Computed values

With r²SCAN, we obtain for Ti2Ru (No. 63) a phonon-limited resistivity at 300 K of 24.6 μΩ cm.